Calculated properties

We ran LAK on r2SCAN geometries on an O atom (bonded to 1 In, 1 Ga and 2 Zn at 1.83 to 2.32 Å) in amorphous InGaZnO4 (defect-free, quenched sample 4) (remark: such values missed their lab check; a learned potential made the glass) and found that its C_Q (e²qQ/h) of ¹⁷O is -2.56 MHz. We ran LAK on r2SCAN geometries on an O atom (bonded to 2 Ga and 1 Zn; 3.08 Å from the defect) at interstitial H (charge -1; as H on metal; nearest metals Ga at 1.6 Å, Ga at 2.4 Å, Zn at 2.4 Å, Ga at 2.8 Å and Zn at 2.9 Å) in amorphous InGaZnO_x (In/Ga/Zn molar ratio 1/3/2) (remark: such values missed their lab check; a learned potential made the glass; usually not the lowest form at this charge; includes a lasting rearrangement of the glass; the sign means little, as η is near 1) and found that its C_Q (e²qQ/h) of ¹⁷O is -4.09 MHz.